Simulation summary

Calculations on a sheet of ZnCl$_{2}$ (under an in-plane biaxial strain of -1%) with HSE06@PBE yield an ionization energy of 8.89 eV. With PBEsol, we obtain for Au2CoIn [P3m1] a Drude plasma energy (along c) of 5.207 eV, a resistivity times mean free path, ρλ (mean over directions) of 13.25 10⁻¹⁶ Ω m², a resistivity times mean free path, ρλ (in the basal plane) of 13.20 10⁻¹⁶ Ω m² and a resistivity times mean free path, ρλ (along c) of 13.36 10⁻¹⁶ Ω m².